Calculations on MnAu₂ in I4/mmm, tetragonal with PBEsol+DMFT yield a largest lasting moment of a d shell in the paramagnet of 3.900 μB and a largest instantaneous moment of a d shell of 3.987 μB.